Simulation summary

Task: estimate the PBE0-D3(BJ) result for the gas-phase reaction AlCl3(OH2) → AlCl3 + H2O.
Answer: interatomic distance from aluminum to the oxygen atom of the leaving ligand in the reactant 1.946 angstrom, total Wiberg-Mayer bond order to the leaving ligand 0.34, k_rel (relaxed force constant) of the bond undergoing dissociation 120 N/m, net charge on the dissociating ligand in the undissociated reactant from Bader analysis 0.01 e and electronic dissociation energy to unrelaxed fragments 142 kJ mol⁻¹